## amorphous oxide with a metal composition of In:Ga:Zn = 10:1:1, O atom (bonded to 3 In; to 4 In without the defect; 2.74 Å from the defect) at interstitial H (charge -1; as a hydroxyl; nearest metals In at 2.4 Å, In at 2.5 Å, In at 2.6 Å, In at 2.9 Å and In at 3.1 Å)
HSE06 on r2SCAN geometries results
remark: such values missed their lab check; a learned potential made the glass; it may ionize in a larger cell; metals trap two of the electrons, and in HSE06 such forms are almost never as stable as charge +1
quadrupole coupling C_Q of ¹⁷O: -3.21 MHz

## free-standing graphene with a six-atom hole (one ring) whose 6 rim atoms are replaced by O, in a periodic sheet of 66 atoms
r2SCAN+rVV10 results
work function: 4.06 eV

## one Cd atom on free-standing monolayer h-BN with a six-atom hole (one ring), where it lands
r2SCAN+rVV10 results
remark: this method missed its lab check
distance from the sheet's mid-plane: 0.00 Å

## the reaction SiH* → H* + Si* on Si-terminated Mo5Si3(110)
rev-vdW-DF2 results
remark: not checked against measurements
reaction energy (each species adsorbed separately): 0.00 eV

## hydroxylated monoclinic HfO2(-111) with 2.3 terminal and 2.3 bridging OH/nm², reaction O-H* + HfI4 → O-HfI3* + HI (first ligand exchange), A = 1.31 nm² per surface cell
HSE06-D3(BJ)//r2SCAN+rVV10 results
remark: r2SCAN+rVV10 missed its lab check on barriers; a higher saddle may lie on the way; a lower path may exist; other bonds change too
activation barrier (from the adsorbed state): 1.34 eV
overall barrier (largest rise from any state to a later one, desorption included): 1.63 eV

## SiH3F/Ti5Si3(0001) with mixed Si/Ti termination
detailed balance with unit sticking on r2SCAN+rVV10//rev-vdW-DF2 results
remark: the same calculation in rev-vdW-DF2 missed its lab check on binding energies; run without spin, with rev-vdW-DF2's change with spin added; the program warned about an electronic state
log10 of the desorption rate constant in s⁻¹ (200 °C): -11.6
log10 of the desorption rate constant in s⁻¹ (300 °C): -6.6
log10 of the desorption rate constant in s⁻¹ (400 °C): -3.2

## amorphous oxide with a metal composition of In:Ga:Zn = 1:3:6, O atom (bonded to 1 Ga and 3 Zn; 2.83 Å from the defect) at an O vacancy (charge 0; the missing O was bonded to 2 Ga and 2 Zn; nearest metals Ga at 1.4 Å, Ga at 1.6 Å, Zn at 2.1 Å, Zn at 2.5 Å and Zn at 3.3 Å)
r²SCAN results
remark: such values missed their lab check; a learned potential made the glass
quadrupole coupling C_Q of ¹⁷O: -3.64 MHz
field-gradient asymmetry η: 0.65

## pristine Ru(0001) against a methylated amorphous SiO2 model of SiOCH bearing 2.8 Si-CH3 and 1.4 OH groups per nm², initial uptake of tricarbonyl(1,3-cyclohexadiene)ruthenium after the inhibitor 3-hexyne (100 Pa; a full layer wherever it stays), 10 Pa precursor partial pressure
transition-state theory on rev-vdW-DF2//r2SCAN+rVV10 (no better than guessing on published processes) results
remark: this method missed its lab check on sticking probabilities; first steps on ideal surfaces, not a film's selectivity; one patch of a glass that a learned potential made; the limits are for a further step that takes 1 s or no time; the slab may have a lower form; this approach missed its lab check on selectivity; uptake on Ru(0001) is rough
lower limit of log10 of the uptake rate on Ru(0001) over that on SiOCH (150 °C): -8.4
lower limit of log10 of the uptake rate on Ru(0001) over that on SiOCH (250 °C): -7.1
lower limit of log10 of the uptake rate on Ru(0001) over that on SiOCH (350 °C): -6.7
upper limit of log10 of the uptake rate on Ru(0001) over that on SiOCH (150 °C): -6.0
upper limit of log10 of the uptake rate on Ru(0001) over that on SiOCH (250 °C): -5.3
upper limit of log10 of the uptake rate on Ru(0001) over that on SiOCH (350 °C): -5.3

## amorphous In-Zn oxide (In:Zn = 1:1), O atom (neighbours Zn at 2.00 Å (which has 4 O), Zn at 2.04 Å (4 O), In at 2.11 Å (5 O), In at 2.29 Å (5 O)), defect-free, quenched sample 4
r2SCAN ΔSCF results
remark: not checked against measurements; a learned potential made the glass
core-level O 1s binding-energy shift (relative to its element's mean in the defect-free film): 0.40 eV

## M-phase (P21/c) ZrO2 (-111) film with 6 layers of metal ions and vacuum on both sides, uncovered surfaces
r2SCAN+rVV10 results
remark: not checked against measurements
mean bond length of O bound to 2 cations (at the surface): 1.98 Å
mean Bader charge of O bound to 2 cations (at the surface): -1.21 e
mean bond length of O bound to 3 cations (at the surface): 2.15 Å
mean Bader charge of O bound to 3 cations (at the surface): -1.34 e
mean bond length of O bound to 4 cations (at the surface): 2.20 Å
mean Bader charge of O bound to 4 cations (at the surface): -1.36 e

## amorphous In-Ga-Zn oxide (In:Ga:Zn = 1:1:4), O atom (bonded to 1 In and 2 Zn at 1.86 to 2.08 Å), defect-free, quenched sample 4
r2SCAN with semicore states results
remark: such values missed their lab check; a learned potential made the glass
quadrupole coupling C_Q of ¹⁷O: 4.74 MHz

## O vacancy near the interface of a-SiO2 on ML MoS2, 2.5 Å into the amorphous SiO2 from interface 1, total charge 0, reaction: Si-Si + H2O → Si-OH + H-Si
r2SCAN+rVV10 + harmonic transition-state theory results
remark: one path at one site in one model; the reactants have a lower arrangement; only H's modes are counted; no tunnelling; not checked against measurements
kinetic isotope effect on the forward rate, hydrogen over deuterium (at 125 °C): 3.6
kinetic isotope effect on the forward rate, hydrogen over deuterium (at 400 °C): 2.4

## a-Si:H with 10 at.% H (H12Si108 model), reaction Si-H + H2O → Si-OH + H2 of one molecule with one Si-H bond, at one 1.5 Å bond picked for a low product, with the attacked Si bonded to 1 H and 3 Si, and the leaving H to 1 Si, in the product
r2SCAN+rVV10 results
remark: a learned potential made the glass
Bader charge of the attacked Si: 0.97 e
Bader charge of the molecule's O: -1.43 e

## breaking of the Si-O bond in a cluster model of SiO2, Si(OH)3-OSiH3, on reaction with OH⁻ in the aqueous phase, extra explicit waters: 2, etchant: 1 M, mechanism: associative
r2SCAN-D4/SMD//B3LYP-D4 results
remark: this method missed its lab check
Gibbs energy barrier at 25 °C (largest rise from the reactants or any minimum reached first): 49.7 kJ/mol
log10 of the Eyring rate per bond in s⁻¹ (25 °C, 1 mol/L of etchant): 4.1

## atomic Cl on the Al/Sc-terminated Al3Sc(111) surface, 1.1 Cl atoms/nm², most stable site
rev-vdW-DF2 results
remark: this method missed its lab check on pure metals
adsorption energy (Cl taken from gaseous HCl minus ½ H2, negative if exothermic): -1.69 eV

## gas-phase reaction SnMe(NH2)3 → Sn(NH2)3 + Me
r2SCAN-D4//PBE0-D3(BJ) results
bond dissociation enthalpy at 298 K: 235.5 kJ/mol

## lone platinum atom on a free-standing one-layer InSe membrane with one missing Se atom in the top face
rev-vdW-DF2 on r2SCAN+rVV10 geometries results
remark: not checked against measurements; a trap on the path costs more to leave; from below, a trap on the path costs more to leave
barrier to pass through the sheet from where it lands (from above): 1.94 eV
barrier to pass through the sheet from where it lands (from below): 0.48 eV

## phosphosilicate glass with one P to eight Si (modelled as Si32P4O74), reaction P-O + NH3 → P-NH2 + H-O of one molecule with one P-O bond, at one 1.57 Å bond picked as typical, with the attacked P bonded to 4 O, and the leaving O to 1 P and 1 Si at an angle of 134° to the bond
r2SCAN on r2SCAN+rVV10 geometries results
remark: the same calculation in r2SCAN+rVV10 missed its lab check on reaction energies; the glass is a bond-switching model; other bonds change too
reaction energy (from the free gas and the empty glass, negative if favourable): 0.47 eV

## cyclo[CH2CH2CH2CH2CH2CH2] adsorbed on Mo(321)
rev-vdW-DF2 results
remark: this method missed its lab check on binding energies
harmonic free energy of adsorption at 10 Pa (200 °C): 0.44 eV
harmonic free energy of adsorption at 10 Pa (300 °C): 0.67 eV
harmonic free energy of adsorption at 10 Pa (400 °C): 0.90 eV

## bare Rh(111), Cl atom (bonded to Ta) of intact adsorbed TaCl5, coverage 1.01 per nm²
RPBE ΔSCF on r2SCAN+rVV10 geometries results
remark: not checked against measurements; a charge-transfer final state, so the main line may lie higher
core-level Cl 2p3/2 binding-energy shift (relative to Cl bonded to Ta in gaseous TaCl5, 2.27 Å from its heavy neighbour, after adding the adsorbate-free surface's work function): -3.34 eV

## reaction 2 Al3Ti(s) + Al(CH3)2Cl(g) → 1/3 AlCl3(s) + 2 TiC(s) + 20/3 Al(s) + 3 H2(g)
optB88-vdW//rev-vdW-DF2 results
remark: this method missed its lab check, putting depositions too far uphill
electronic reaction energy: -0.08 eV
reaction free energy with each gas at 1 bar (200 °C): -1.37 eV
reaction free energy with each gas at 1 bar (300 °C): -1.53 eV
reaction free energy with each gas at 1 bar (400 °C): -1.69 eV

## silicon carbide (space group F-43m), tensile axis ∥ [100], all other σ_ij = 0
r²SCAN results
transverse strain (along [010], at 15% tensile strain): -2.1 %
transverse strain (along [010], at 17.5% tensile strain): -2.3 %
transverse strain (along [010], at 20% tensile strain): -2.3 %
transverse strain (along [010], at 22.5% tensile strain): -2.2 %
transverse strain (along [010], at 25% tensile strain): -2.1 %
transverse strain (along [010], at 27.5% tensile strain): -1.8 %

## F⁻-induced Si–N bond scission in Si(NHSiH3)(NH2)2-NH2 (a cluster representing silicon nitride) in water, extra explicit waters: 3, etchant: 1 M, mechanism: associative
r2SCAN-D4/SMD//B3LYP-D4 results
remark: this method missed its lab check
Gibbs energy of the product complex relative to the separated reactants (25 °C): -17.7 kJ/mol

## fcc Cu(111) / Lu-terminated CrB-type LuSi(010) junction, from bottom to top, 6:2 cell coincidence, strain no more than 3%, close-packed rows aligned
r²SCAN results
remark: this method missed its lab check; an idealized interface
work of adhesion (between the lower Cu and the upper LuSi): 2.26 J/m²

## the reaction RuO(dmbd)* → Ru(dmbd)* + O* on Ru(0001), dmbd: 2,3-dimethylbutadiene
harmonic transition-state theory on r2SCAN+rVV10//rev-vdW-DF2 results
remark: the same calculation in rev-vdW-DF2 missed its lab check on barriers
log10 of the forward rate constant in s⁻¹ (200 °C): 10.8
log10 of the forward rate constant in s⁻¹ (300 °C): 11.1
log10 of the forward rate constant in s⁻¹ (400 °C): 11.2
log10 of the backward rate constant in s⁻¹ (300 °C, per site at unit coverages): 5.7

## 180° DW on (21-30) in wurtzite-type InN, IDB* inversion domain boundary, kinks every 2½ unit cells, wall step by motion of these kinks, biaxial strain of +4% normal to the c axis
LDA on r2SCAN+rVV10 geometries results
remark: not checked against measurements; one structure has almost no gap
wall energy: 195.5 mJ/m²
barrier for the whole wall to move one step: 84.4 mJ/m²

## the gas-phase reaction MoOF4 + SiH3NHSiH3 → Mo(N(SiH3)2)(OH)F4, second reactant: a molecular model of an imide bridge; surface modeled: silicon nitride
ωB97M-V//ωB97X-D3(BJ) results
remark: not checked against measurements
reaction enthalpy at 298 K: 59.9 kJ/mol
Gibbs energy of reaction at 100 °C and 1 bar: 124.8 kJ/mol
Gibbs energy of reaction at 200 °C and 1 bar: 142.1 kJ/mol
Gibbs energy of reaction at 300 °C and 1 bar: 159.2 kJ/mol
Gibbs energy of reaction at 400 °C and 1 bar: 176.0 kJ/mol

## conversion of Ir(CH3CH(CH2)CH3)(CO)3 + H to Ir(CO)3 + CH3CH(CH3)CH3 (all species adsorbed) on the Al/Ir termination of IrAl(110)
rev-vdW-DF2 results
remark: this method missed its lab check
activation barrier from the separately adsorbed reactants: 1.07 eV

## Sr (space group Im-3m), r2SCAN structure
HSE06 + Boltzmann transport with a constant relaxation time results
remark: the same calculation in r2SCAN missed its lab check on Hall coefficients for a constant mean free path
ordinary weak-field Hall coefficient at 295 K (negative if electron-like): 9.78 ×10⁻¹⁰ m³/C

## aqueous conversion of [MoO2(C4H5O6)(OH)(H2O)] (distorted octahedral, singlet, ligand bound by 1 alcohol OH and 1 carboxyl O, protonated at alcohol O, carboxyl O and coordinated alcohol O) to [MoO2(C4H5O6)(OH)(H2O)] (octahedral, singlet, ligand bound by 1 alcohol O and 1 carboxyl O, protonated at alcohol O and carboxyl O ×2), ligand, in any protonation state: L-tartrate
r2SCAN-D4/SMD//B3LYP-D4 with no outer waters results
remark: not checked against measurements
standard Gibbs energy change at 25 °C: 10.2 kJ/mol

## monoclinic gallium(III) oxide, Ta replacing Ga (Ta_Ga), octahedral Ga site, +2 charge state, free-carrier scattering neglected, defect concentration 1×10²⁰ cm⁻³, directionally averaged
PBEsol (partly with r2SCAN force constants) + T-matrix and Boltzmann transport results
remark: the same calculation in r2SCAN missed its lab check on dopants that give free carriers; the defect's scattering is probably a little low; probably a little high, from the phonon mesh
reduction of the lattice thermal conductivity at 300 K: 27 %
added thermal resistivity at 300 K: 21 m K/kW

## SiGe (F-43m) with Sn on 3.7% of the Ge sites (8.7×10²⁰ cm⁻³), ordered alloy, periodic array of neutral dopants, at the undoped r2SCAN lattice, no spin-orbit coupling
LAK on r2SCAN geometries results
remark: not checked against measurements
number of free carriers per dopant in the host's bands: 0.00